Simulation summary

At the DFT-LDA level, WC-type vanadium nitride [P-6m2] shows a mean Fermi velocity of 2.429 10⁵ m/s.